{"formula": "Ga3N2P", "sg": "P31m", "xc": "r2SCANh", "calculated E_gap [eV]": 1.1}
{"formula": "GaAl3PAs3", "sg": "Cm", "case": "(010)-plane biaxial strain: -1%", "xc": "r2SCAN", "remark": "without LO-TO splitting", "highest-frequency Γ mode without LO–TO splitting [cm^-1]": 428}
{"formula": "Cr3Si-type Nb3Sb", "case": "pressurized to 2 GPa", "xc": "rSCAN", "density of states within about 0.2 eV of the Fermi energy [states/eV per atom]": 0.487}
{"formula": "Hf2WN3", "sg": "Immm", "case": "using the Hf2CrN3 cell parameters", "xc": "HSE06", "density of states within about 0.2 eV of the Fermi energy [states/eV per atom]": 0.225}
{"formula": "Na4Au2PSb", "sg": "Amm2", "xc": "PBEsol", "bulk modulus [GPa]": 32}
{"formula": "Co4HfNbSi4", "sg": "Cmmm", "xc": "r2SCAN+rVV10", "average volume per atom [Å^3/atom]": 13}
{"formula": "Al2PN", "sg": "P4/mmm", "xc": "PBEsol", "density of states within about 0.4 eV of the Fermi energy [states/eV per atom]": 0.183, "ω_max(Γ) of the simulation cell [cm^-1]": 544.3}
{"formula": "tellurium disulfide (TeS2)", "sg": "R-3m", "case": "(0001)-plane biaxial strain: -3%", "xc": "LDA", "remark": "without LO-TO splitting", "highest-frequency Γ mode without LO–TO splitting [cm^-1]": 320}
{"formula": "Mn3AsTe4", "sg": "I-42m", "xc": "PET-OMat-S (machine-learned potential)", "remark": "not the ground state", "bulk modulus [GPa]": 34}
{"formula": "SnGe4", "sg": "Imma", "xc": "PET-OMat-S (machine-learned potential)", "frequency of the lowest Γ-point optical mode (negative values denote imaginary frequencies) [cm^-1]": 46.08}
{"formula": "Li2BaSrSb2", "sg": "P-4m2", "xc": "PBEsol", "calculated E_gap [eV]": 1.4}
{"formula": "Nb5W2", "sg": "R-3m", "xc": "r2SCAN", "average volume per atom [Å^3/atom]": 17}
{"formula": "Sn5S4Se", "sg": "I4/mmm", "xc": "PET-OMAD-S (machine-learned potential)", "formation enthalpy [eV atom⁻¹]": -0.5}
{"formula": "Hf2CrAuC", "sg": "P4/mmm", "case": "pressurized to 4 GPa", "xc": "PBEsol", "density of states within about 0.2 eV of the Fermi energy [states/eV per atom]": 0.668}
{"formula": "Sn4ZnS2Se3", "sg": "Imm2", "case": "using the Cd4ZnS2Se3 cell parameters", "xc": "PET-OMat-S (machine-learned potential)", "remark": "without LO-TO splitting", "highest-frequency Γ mode without LO–TO splitting [cm^-1]": 293}
{"formula": "CaMnF6", "sg": "R-3", "case": "-1.5% uniaxial deformation along [0001]", "xc": "TM", "calculated E_gap [eV]": 2.9}
{"formula": "antiperovskite Sc3InN", "sg": "Pm-3m", "case": "-3% uniaxial strain along [111]", "xc": "LDA", "density of states within about 0.2 eV of the Fermi energy [states/eV per atom]": 0.431, "ΔE vs. the undeformed cell [meV/atom]": 10.84, "uniaxial stress (tension positive) [GPa]": -6.916}
{"formula": "cesium bromodichloride (CsBrCl2)", "sg": "R-3m", "xc": "HSE06", "elastic stiffness coefficient c13 [GPa]": 3.51, "elastic stiffness coefficient c33 [GPa]": 27.59, "elastic stiffness coefficient c44 [GPa]": 3.62, "Poisson's ratio (Voigt–Reuss–Hill average)": 0.295, "vL (polycrystal) [km/s]": 2.165, "vt (polycrystal) [km/s]": 1.167}
{"formula": "SrPd2SiAs", "sg": "I4mm", "case": "using the SrPd2SiP cell parameters", "xc": "PBEsol", "density of states within about 0.2 eV of the Fermi energy [states/eV per atom]": 0.438}
{"formula": "WMoRu4Rh2", "sg": "Amm2", "case": "using the WMoRu4Ag2 cell parameters", "xc": "r2SCAN", "electron-phonon mass enhancement parameter λ": 0.460, "electron mean free path λ (300 K) [nm]": 6.479}
{"formula": "Al2RuCu", "sg": "Fm-3m", "xc": "r2SCAN", "remark": "without LO-TO splitting", "highest-frequency Γ mode without LO–TO splitting [cm^-1]": 328}
{"formula": "GePb2Si2C4Sn", "sg": "P1", "case": "+0.5% uniaxial deformation along [001]", "xc": "OFR2", "average volume per atom [Å^3/atom]": 16}
{"formula": "Ge4SeTe3", "sg": "Cmmm", "xc": "r2SCAN", "average volume per atom [Å^3/atom]": 25}
{"formula": "Cs2KRbCa4Sb4", "sg": "I4mm", "case": "-1% uniaxial deformation along [100]", "xc": "r2SCAN", "cell length c [Å]": 17.31, "mass density [g cm⁻³]": 3.432, "average distance from each atom to its closest neighbor [Å]": 3.386, "smallest first-neighbour distance of calcium [Å]": 3.159, "longest Ca bond length in the first coordination shell [Å]": 3.178, "average transverse strain [%]": 0.238}